DFT results

compound, symmetry, case, theory, result
LaAuZnAs₂, P3m1, -, DFT (PBEsol), density of states within about 0.4 eV of the Fermi energy 0.115 states/eV per atom
TaCo₆Al, P-6m2, "neutral missing cobalt atom (site 2 of 2), supercell of 24 atoms", DFT (r2SCAN), density of states within about 0.4 eV of the Fermi energy 0.832 states/eV per atom; spin polarization around the Fermi energy -54.48 %; total magnetization of the cell 20.35 Bohr magnetons; largest atomic spin magnetic moment 1.711 Bohr magnetons
NiAs-type AlP, P6₃/mmc, "substitutional silicon on the phosphorus site, substituted fraction x = 1/24", DFT (r2SCAN), density of states within about 0.4 eV of the Fermi energy 0.180 states/eV per atom
Zr₂Ir₂NiCuAl₂, P-4m2, -, MN12-L, density of states within about 0.4 eV of the Fermi energy 0.613 states/eV per atom
Ti₂Ni₂Ag, P4/mbm, "substitutional zirconium on the titanium site, substituted fraction x = 1/12", DFT (PBEsol), density of states within about 0.4 eV of the Fermi energy 0.838 states/eV per atom
Rh4Al, I4/m, "Sn substituting for Al, 16.7% Sn", hybrid DFT (HSE06), density of states within about 0.4 eV of the Fermi energy 0.589 states/eV per atom
TaWMo₂N₄, C2, "neutral tungsten on the molybdenum site (site 1 of 2), supercell of 24 atoms", hybrid DFT (HSE06), density of states within about 0.4 eV of the Fermi energy 0.420 states/eV per atom
SrNbIr2Al, I-4m2, "neutral Nb interstitial, 25-atom cell", DFT (PBEsol), density of states within about 0.4 eV of the Fermi energy 0.687 states/eV per atom